Calculated properties

Task: estimate the DD-RSH-CAM result for a P dopant on a Se site in monoclinic As₂Se₃ (space group C2/m) (4i lattice site, nearest-neighbour shell of 3 As atoms, mean separation 2.64 Å) (remark: this method missed its lab check).
Answer: (+1/−1) transition level above the valence band 0.17 eV and (+1/−1) transition level below the conduction band 0.77 eV

Q: What does r2SCAN with HSE06 band edges + a polaron self-interaction correction give for a Cl dopant on an O site in tetragonal perovskite PbTiO₃ (at the 1b Wyckoff position with 1 Ti nearest neighbours, average distance 1.76 Å) (remark: the host's gap is unsure; this method missed its lab check)?
A: The (+1/0) donor level above the valence band is 2.58 eV and the (+1/0) donor level below the conduction band is 0.48 eV.